According to r2SCAN+rVV10, Zr5Al3 (P6_3/mcm, hexagonal) has an elongation of the equilibrium morphology of 1, a flatness of the equilibrium crystal shape of 1.077, a fraction of the Wulff shape covered by the predominant {hkl} family of 39 %, an average surface energy γ_avg of the Wulff particle of 1.97 J m-2, a ΔE_f (5 nm particle) of -0.073 eV per atom and a Wadell sphericity of the Wulff polyhedron of 0.98.